First-principles data

a-SiO2 slab carrying 1.4 free OH per nm² of surface, etch step (*O)3Si(OH) + H2O(g) + H2O(g) → (*O)2Si(OH)2 + *OH + H2O(g) (H2O breaking the Si-O back bond, with a second H2O as the proton's relay), reaction site: Si, initial bonds to O: 1.62, 1.64, 1.64 and 1.66 Å, bond broken: 1.66 Å, cell area: 1.45 nm²
functional: r²SCAN+rVV10
remark: this method missed its lab check on barriers; a higher saddle may lie on the way; one patch of a glass that a learned potential made; one site of one small amorphous model; the barrier may be largely the molecule's release from another site; the surface is metastable, as it has a lower form
activation barrier relative to the adsorbed reactants: 1.51 eV
barrier height relative to the separated reactants: -0.49 eV
Ea,rev (from adsorbed products): 2.01 eV

chlorine-covered germanium (001) 2×1 surface, reaction GeH4(g) + Cl* → GeH3* + HCl(g) (exchange with a surface group; the two bonds swap partners) at a surface Ge atom, slab model with a 2.56 nm² lateral cell
functional: rev-vdW-DF2//r²SCAN+rVV10
remark: not checked against measurements
activation barrier relative to the adsorbed state: 1.26 eV
transition state energy with respect to the isolated reactants: 1.15 eV
Ea,rev (from adsorbed products): 1.21 eV
energetic span of the reaction path, desorption included (largest rise from any state to a later one): 1.26 eV